r2SCAN gives amorphous In65Zn22Zr13 oxide (remark: a learned potential made the glass) a static relative permittivity εr of 16.214.

r2SCAN gives amorphous Al56Si16Y16B12 oxide (remark: a learned potential made the glass) a static relative permittivity εr of 9.244.